Computed values

B3LYP-D4/C-PCM run on first intermediate in the aqueous cleavage of the W-O bond of WO₂(OH)-OWO₂OH (a cluster model of WO₃) by HF₂⁻ with NH₄⁺, 3 further explicit waters, etchant at 1 mol/L, its parts already together, a path on which the metal first binds the new group; at this point: with the bond whole and a new group other than water on the metal finished: angle between the newly bound group and the leaving group at the reaction center = 151 degrees